First-principles data

| Formula | Symmetry | Method | Result |
|---|---|---|---|
| Ag<sub>2</sub>HgCl<sub>4</sub> | Fd-3m, cubic | HSE06 | calculated band gap 2.18 eV |
| KPb<sub>5</sub>ScO<sub>12</sub> | Pnma, orthorhombic | r²SCAN+rVV10 | volume 15.0 Å³/atom |
| LiPdBi | P6<sub>3</sub>/mmc, hexagonal | r²SCAN+rVV10 | net magnetic moment 0.00 μB/atom |
| KPO<sub>3</sub> (potassium metaphosphate) | P2<sub>1</sub>3, cubic | HSE06 | calculated least direct gap 6.96 eV |